monoclinic Sr3BiO6 (No. 14), (11-3) face, O termination above 2 O by r2SCAN => out-of-plane displacement of outer oxygen atoms (positive away from the slab centre) -1.08 angstrom
monoclinic Ce2Ni5B4 (No. 12), (001) face, half a plane of Ni termination above Ce by r2SCAN => out-of-plane displacement of outer nickel atoms (positive away from the slab centre) -0.16 angstrom
tetragonal ErFe2Ge2 (No. 139), (001) face, half a plane of Er termination above Ge by r2SCAN => out-of-plane displacement of outer erbium atoms (positive away from the slab centre) -0.39 angstrom
Zn2HfO4 (C2/m), (100) surface, ending in Zn over O by r2SCAN => out-of-plane displacement of outer zinc atoms (positive away from the slab centre) -0.31 angstrom